Simulation summary

r2SCAN run on (101)-oriented Sc2FeRu2Al surface [Cmcm] finished: surface formation energy = 2.04 J/m2
r2SCAN+U run on (010)-oriented GeMoO4 surface [Cmmm] finished: surface formation energy = 1.21 J/m2
r2SCAN run on PbUO4 [Cmmm] finished: net spin moment = 0.00 μ_B/atom
HSE06 run on double perovskite Ba2YSbO6 finished: calculated E_g (direct) = 5.73 eV, calculated E_g^SOC = 5.73 eV